Computed values

Calculations on the neutral Ga_Al defect in trigonal Al2GaB3N6 (P31m, trigonal) (36-atom cell, from the pure elements) with DFT-r2SCAN yield a formation energy of 2.2 eV.

Calculations on the (0001) hexagonal Ti3AsSe3 surface (P63/m, hexagonal) (8.8 Å film) with DFT (LDA) yield a work function of 4.7 eV.

With SCAN+rVV10, we obtain for the Zr_W defect in orthorhombic WMoGe2Si2 (Amm2, orthorhombic) (1 in 6) a density of states within about 0.4 eV of the Fermi level of 0.228 states/eV per atom.

With BEEF-vdW, we obtain for a neutral Sb vacancy in Ga6P5Sb (P3m1) (48-atom cell, from the pure elements) (remark: doubtful: it includes the strain energy of another functional's geometry) a formation energy of 0.5 eV.

Calculations on a neutral N interstitial in Pt5CuP (P4/mmm) (28-atom cell, from the pure elements) with DFT-r2SCAN yield a formation energy of 2.1 eV.

Calculations on the (001) cubic Co4GaSe8 surface (F-43m, cubic) (15.0 Å film) with r2SCAN+rVV10 yield a density of states within about 0.2 eV of the Fermi level of 0.427 states/eV per atom.

With DFT-HSE06, we obtain for the N_O defect (site 2 of 8) in monoclinic HfTi2VO8 (Cm, monoclinic) (1 in 32) a theoretical gap between filled and empty levels of 0.000 eV, a net spin moment of the cell of 3 μB and a largest spin moment on one atom of 0.982 μB.

With DFT (LDA), we obtain for the (11-20) hexagonal SrPtSb surface (P-6m2, hexagonal) (11.3 Å film) a density of states within about 0.2 eV of the Fermi level of 0.490 states/eV per atom.